Simulation summary

With N12, we obtain for IrGa2O6 (100) (#58) (9.0 Å film) (remark: doubtful: it includes the strain energy of another functional's geometry) a surface energy of 0.68 J/m². With r2SCAN meta-GGA, we obtain for Y5N (11-20) (#166) (5.2 Å film) a surface energy of 1.23 J/m². Calculations on the (110) surface of TiHg (P4/mmm) (12.7 Å film) with PET-OMat-S (machine-learned potential) yield a surface energy of 1.13 J/m². Calculations on MgPd5Zn2 (100) (#139) (8.2 Å film) with HSE06 hybrid DFT (remark: doubtful: it includes the strain energy of another functional's geometry) yield a surface energy of 1.37 J/m².